When the tetragonal WB (001)/half-Heusler LiAlGe (110) interface is calculated with r²SCAN+rVV10 with HSE06 band edges (remark: this method failed a lab check: a barrier's change between two metals on one substrate), the n-type Schottky barrier height is 0.17 eV and the p-type Schottky barrier height is 0.16 eV.
When orthorhombic CaSc2O4 (100) with a hexagonal InN (11-20) overlayer is calculated with r²SCAN+rVV10, the work of separation per unit area is 0.76 J m⁻², the closest atomic contact across the interface is 2.17 Å and the interfacial dipole energy is 1.50 eV.
When half-Heusler NbFeSb (110) with a tetragonal BaTiO3 (100) overlayer is calculated with r²SCAN+rVV10, the work of separation per unit area is 1.70 J m⁻², the closest atomic contact across the interface is 1.97 Å and the interfacial dipole energy is 0.10 eV.
We ran r²SCAN+rVV10 on Pm-3m ScAl3(100) on P42/mnm GeO2(100) and found that its closest atomic contact across the interface is 1.77 Å and its interfacial dipole energy is -1.79 eV.
We ran r²SCAN+rVV10 with HSE06 band edges on monolayer InSe on Os(10-10) (remark: the sheet didn't stay whole; this method failed a lab check: a barrier's change between two contacts, against spectra) and found that its n-type Schottky barrier height is 0.922 eV and its p-type Schottky barrier height is 1.49 eV.
We ran r²SCAN+rVV10 on orthorhombic Li2PdO2 (001) with a rhombohedral RbTbSe2 (10-14) overlayer and found that its work of separation per unit area is 0.61 J m⁻², its closest atomic contact across the interface is 2.45 Å and its interfacial dipole energy is 0.83 eV.
We ran HSE06 + SOC on the SiGe (18.75% Ge)–SiGe (93.75% Ge) heterointerface, pseudomorphic on Si0.4375Ge0.5625(001) and found that its CBO (Si0.0625Ge0.9375 relative to Si0.8125Ge0.1875) is 0.557 eV, its VBO (Si0.8125Ge0.1875 relative to Si0.0625Ge0.9375) is -0.600 eV, its theoretical band gap of Si0.8125Ge0.1875 is 0.806 eV and its theoretical band gap of Si0.0625Ge0.9375 is 0.763 eV.
When P42/nmc ZrO2(001) on Pm-3m Ca3BiN(100) is calculated with r²SCAN+rVV10, the work of separation per unit area is 1.65 J m⁻², the closest atomic contact across the interface is 2.01 Å and the interfacial dipole energy is 2.01 eV.
We ran r²SCAN+rVV10 on cubic CsPbBr3 (100) with a cubic LaSe (100) overlayer (remark: this method failed a lab check: work of separation) and found that its work of separation per unit area is 0.68 J m⁻².
We ran r2SCAN on LaPd5 on Cd2SeTe(110) and found that its energy per unit interface area is -0.12 J m⁻².
We ran r²SCAN with HSE06 band edges on the crystalline Zr3Mo–a-Al2O3 interface, with 7 interfacial O atoms per nm² (remark: a learned potential made the glass; doubtful) and found that its p-type Schottky barrier height is 5.318 eV.
When Au(111) on ZrN(001) (rock salt structure) is calculated with r²SCAN+rVV10, the interface separation energy is 2.35 J m⁻², the W_adh (upper limit 2 × metal surface energy) is 2.35 J m⁻², the contact angle is 23 ° and the equilibrium interface separation d_eq is 2.65 Å.
We ran r²SCAN with HSE06 band edges on the crystalline TaVN2–a-Al2O3 interface, with 7 interfacial O atoms per nm² (remark: a learned potential made the glass; doubtful) and found that its p-type Schottky barrier height is 2.328 eV.
When HfNBr on GaS is calculated with r²SCAN+rVV10 with HSE06 band edges, the CBO (HfNBr relative to GaS) is -0.500 eV.
When the Ga (010)/TiSi2 (001) (C54 type) interface is calculated with r²SCAN+rVV10, the interface separation energy is 2.14 J m⁻², the W_adh (upper limit 2 × metal surface energy) is 2.14 J m⁻² and the equilibrium interface separation d_eq is 1.96 Å.
We ran r²SCAN with HSE06 band edges on crystalline TiAlN2 on amorphous HfO2 with 7 O/nm² between them (remark: a learned potential made the glass; doubtful) and found that its p-type Schottky barrier height is 1.861 eV.
When crystalline Nb3Cr on amorphous HfO2 is calculated with r2SCAN (remark: a learned potential made the glass; this method failed its lab check), the Φ_m,eff is 3.773 eV.
When the Ag (111)/Li-terminated γ-LiAlO2-type LiAlO2 (101) interface is calculated with r²SCAN+rVV10 with HSE06 band edges, the n-type Schottky barrier height is 3.21 eV.
We ran HSE06 + SOC on Al0.125Ga0.875N/In0.0625Al0.9375N on AlN(0001) and found that its CBO (In0.0625Al0.9375N relative to Al0.125Ga0.875N) is 0.811 eV, its theoretical band gap of Al0.125Ga0.875N is 3.584 eV and its theoretical band gap of In0.0625Al0.9375N is 4.974 eV.
We ran r²SCAN+rVV10 on the In (101)/wolframite-type InTaO4 (−111) interface and found that its equilibrium interface separation d_eq is 2.21 Å.
When orthorhombic BaPdS2 (110) with a rhombohedral MgPSe3 (0001) overlayer is calculated with r²SCAN+rVV10, the work of separation per unit area is 0.30 J m⁻², the closest atomic contact across the interface is 3.42 Å and the interfacial dipole energy is 0.38 eV.
When cubic InAs (100) with a cubic ScAl3 (100) overlayer is calculated with r²SCAN+rVV10, the closest atomic contact across the interface is 2.53 Å and the interfacial dipole energy is -0.35 eV.
When cubic RbF (100) with a cubic Sc2O3 (110) overlayer is calculated with r²SCAN+rVV10, the work of separation per unit area is 0.79 J m⁻², the closest atomic contact across the interface is 2.08 Å and the interfacial dipole energy is 1.97 eV.
When β-Al1.5In0.25Ga0.25O3/β-AlGaO3 on β-Al0.25Ga1.75O3(−201) is calculated with a dielectric-dependent hybrid + SOC (remark: this method failed a lab check: barrier for holes), the VBO (β-Al1.5In0.25Ga0.25O3 relative to β-AlGaO3) is 0.036 eV.